Simulation summary

Within rev-vdW-DF2, O adatom on Mo(321) already carrying 1.2 C6H6 species/nm² (1.67 nm² of surface per periodic cell) is found to have a d_min(O–Mo), adsorbate O to surface Mo of 1.90 Å.